Computed values

bare Ta(110), surface Ta atom (bonded to H and 10 Ta, and to Si and I of the adsorbate; 0.2 Å above the adsorbate-free surface's top heavy atom) beside reacted SiH2I2 (split into SiH (on Ta), H (on Ta) and 2 × I (on Ta)), coverage 0.81 per nm² / r2SCAN ΔSCF on r2SCAN+rVV10 geometries (remark: its lab check passed, but had no case like this; other products may be lower) / core-level Ta 4f7/2 binding energy (from the Fermi level, calibrated to one measured line): 22.37 eV / core-level Ta 4f7/2 binding-energy shift (relative to the substrate's own line): 0.80 eV / initial-state part of the Ta 4f7/2 shift (relative to the substrate's own line): 0.88 eV / final-state (screening) part of the Ta 4f7/2 shift (relative to the substrate's own line): -0.08 eV